Simulation summary

Ti substituting for Al at the coincidence interface of Al3Sc(111) with Ti(0001), one impurity atom per 0.87 nm², near-coincidence match of 1:4 surface cells, in-plane rotation 0°, misfit accommodated by straining the titanium -1.6% and -1.6% by r2SCAN (remark: not checked against measurements; an idealized interface, with no sites tried inside the Ti) -> segregation energy at the most stable site, relative to a substitutional site in bulk Al3Sc (negative = favorable segregation) -0.05 eV
substitutional Mo on the Al sublattice at the L12 Al3Sc Σ11[1-10](113) STGB, solute swapped for an Al atom 2.6 Å from the plane of the boundary, one per 1.11 nm² of boundary area by r2SCAN (remark: not checked against measurements) -> E_seg vs. substitutional solute in bulk Al3Sc (E_seg < 0: segregation favored) 0.12 eV